## corundum (Al₂O₃), Hᵢ-V_{Al}, charge -1, spin 1/2, about C1 symmetry, nucleus: Al with 6 O at 1.84 to 1.99 Å, 1.87 Å from the atom with the most spin
r2SCAN on HSE06 geometries results
remark: the isotropic part lacks core polarization
isotropic ²⁷Al hyperfine coupling a: -18.5 MHz
axial ²⁷Al hyperfine coupling b (A∥ = a + 2b): 1.02 MHz

## AlN, Nᵢ-Hᵢ, charge -1, spin 1/2, about Cs symmetry, nucleus: Al with 4 N at 1.78 to 1.89 Å, 3.33 Å from the atom with the most spin
PBEsol on HSE06 geometries results
remark: this charge is never the stable one; the isotropic part lacks core polarization
isotropic ²⁷Al hyperfine coupling a: -2.89 MHz
axial ²⁷Al hyperfine coupling b (A∥ = a + 2b): 2.10 MHz